Within anisotropic Eliashberg theory in r²SCAN, C1 Hf6 N5 (C2/m) is found to have a superconducting temperature by anisotropic Eliashberg theory in r2SCAN of 4.1 K.

Within r²SCAN+U, Ba3 Fe2 O9 Te1 (P6_3mc) is found to have a free path beyond which half of the heat is carried at 300 K by the Boltzmann equation in r2SCAN+U of 22.4 nm and a share of the heat-carrying phonons' scattering that is by four-phonon collisions at 300 K by the Boltzmann equation in r2SCAN+U of 8.5 %.

As2 Pt1 Sr2 (Immm) was studied in r2SCAN meta-GGA, where its net magnetic moment equals 0.00 μB/atom.

Bi2Ru2O7 (Fd-3m) was studied in r²SCAN, from the elastic constants, where its longitudinal sound speed of a polycrystal equals 5.88 km/s, its shear sound speed of a polycrystal equals 3.13 km/s and its Debye temperature from the elastic constants equals 449 K.

the S5 Sn4 (231) surface (I4/m) was studied in r²SCAN+rVV10, where its surface energy equals 0.27 J/m2.

Within Meep, on r²SCAN, CuPt-type PdAg is found to have a wire grid's extinction ratio at 365 nm of 21.8 dB and a wire grid's transmittance at 365 nm of 65 %.

Co1 Hf2 In1 (P4/mmm) was studied in DFT (PBEsol), where its density equals 12.20 g/cm³, its energy above competing phases equals 89 meV/atom and its states at Fermi level equals 1.06 per eV per atom.

Ag1 Rb2 S4 Ta1 (Fddd) was studied in HSE06 hybrid DFT, where its calculated least direct gap equals 3.50 eV.